DD-r2SCANH run on Na3Ca2BiO6 [Fddd], neutral interstitial calcium (Ca_{i}), supercell of 24 atoms finished: computed largest gap near EF = 2.644 eV, computed HOMO-LUMO gap = 2.417 eV
LDA run on YGaI4 [C2/m], sheet, 1 layer (remark: doubtful: it includes the strain energy of another functional's geometry) finished: enthalpy of formation = -1.33 eV/atom
r²SCAN run on V2O5 [Cc], neutral vacant oxygen site (Va_{O}) (site 3 of 5), 28-atom supercell, V-rich conditions finished: energy of formation = -0.37 eV
rev-vdW-DF2 run on Rh3Ga [Pmmn] (remark: doubtful: it includes the strain energy of another functional's geometry) finished: enthalpy of formation = -0.27 eV/atom